## bare Co(0001), surface Co atom (bonded to 9 Co, and to Al of the adsorbate; 0.1 Å above the adsorbate-free surface's top heavy atom; one of 2 alike) beside intact adsorbed AlEt3, coverage 1.19 per nm²
r2SCAN+rVV10 results
remark: partly dissociated, with a bond stretched by over 18%; at best metastable, as a reacted form is lower
lower end of the Co–Co bond-length range: 2.45 Å
d_max(Co–Co): 2.54 Å
Co–Al(ads) bond length: 2.50 Å